- a-InGaZnO4 (6.9 OH/nm²), band of the bend of OH bonded to Ga and In (the higher in wavenumber of 2 such; one mode per cell) at the reacting site before the step O-MoO2Cl* + H2O → O-MoO2(OH)* + HCl (earlier: MoO2Cl2 binds at O-H and loses Cl as HCl), cell area 1.2 nm²: r2SCAN+rVV10 (remark: such values missed their lab check in r2SCAN+rVV10; one small patch, and a learned potential made the glass) harmonic wavenumber 1107 cm-1, harmonic wavenumber with D in place of H 815 cm-1
- H2O_ad on the rhodium (211) facet already bearing Cp ligands at a surface density of 1.7 nm⁻², surface cell area 1.78 nm²: RPBE//rev-vdW-DF2 (remark: the same calculation in rev-vdW-DF2 missed its lab check on clean surfaces; the search may have missed a lower arrangement of the layer; the clean surface's cell may differ in width) change in adsorption energy from the clean surface (positive if weaker) 0.08 eV
- the reaction Ir(C2H4)2(Cp)* → Ir(cyclo[CCHCHCHCH])(C2H4)2* + H* on Si-terminated IrSi(011) (axes b < a < c): optB88-vdW//rev-vdW-DF2 (remark: this method puts whole depositions too far uphill; an adsorbate's ring lies on the surface, and has nearly left its metal) reaction energy (each species adsorbed separately) -0.80 eV
- GaAs, S-Ga pair (SAs–GaAs), charge +1, spin 1, about Cs symmetry, nucleus: S with 4 Ga at 2.44 to 2.50 Å, part of the defect, 4.03 Å from the atom with the most spin: HSE06 (remark: the ground state is unsure) quadrupole coupling eQVzz/h of ³³S 3.36 MHz, field-gradient asymmetry η 0.35, net spin on the atom (in its Voronoi cell) 0.002 electrons, net p spin on the atom (in its PAW sphere) 0.003 electrons
- amorphous SiO2 with an amorphous Al2O3 overlayer, O vacancy (charge +2; 3.7 Å into the amorphous Al2O3 from the interface; nearest its centre are Al at 1.7 Å, O at 2.0 Å and O at 2.0 Å) in a stack: PBEsol on HSE06 geometries (remark: atoms' shifts narrowly missed their lab check; one small model of the interface; includes a wider rearrangement of the stack) initial-state Al 2p binding-energy shift caused by the defect (one atom 1.7 Å from the defect's centre) 0.89 eV, initial-state O 1s binding-energy shift caused by the defect (one atom 2.0 Å from the defect's centre, the lower in value of 2 sorts there) 1.30 eV, initial-state O 1s binding-energy shift caused by the defect (one atom 2.0 Å from the defect's centre, the higher in value of 2 sorts there) 1.49 eV, initial-state Al 2p binding-energy shift caused by the defect (one atom 2.3 Å from the defect's centre) 1.30 eV, initial-state O 1s binding-energy shift caused by the defect (one atom 2.4 Å from the defect's centre) 1.01 eV, initial-state Al 2p binding-energy shift caused by the defect (one atom 2.5 Å from the defect's centre) 1.74 eV
- unsupported (010) nanosheet comprising 6 cationic layers of orthorhombic Pca21-ZrO2, polar axis c, 2 by 1 supercell, bare, Si_Zr doping at 1 per 54 Å² cell, dopants in the subsurface cation layer: r2SCAN on r2SCAN+rVV10 geometries (remark: the same calculation in r2SCAN+rVV10 missed its lab check) segregation energy from the film's middle (negative if favorable) -0.043 eV per Si
- gas-phase dissociative electron attachment e⁻ + ScCp2(SH) → ScCp(SH)⁻ + Cp: B2GP-PLYP-D3(BJ)//ωB97X-D3(BJ) (remark: not checked against measurements; a ground state's spin is unsure) thermochemical threshold energy at 0 K 3.88 eV
- amorphous In-Ga-O with In:Ga = 1:2, O atom (bonded to 2 In and 1 Ga at 1.80 to 2.20 Å), quenched, defect-free, sample ID 4: r2SCAN with semicore states (remark: such values missed their lab check; a learned potential made the glass) quadrupole coupling C_Q of ¹⁷O 3.28 MHz